Calculated properties

the reaction AlF* + H* → Al* + HF* on W(110); rev-vdW-DF2 (remark: this method missed its lab check); activation barrier from the separately adsorbed reactants 2.51 eV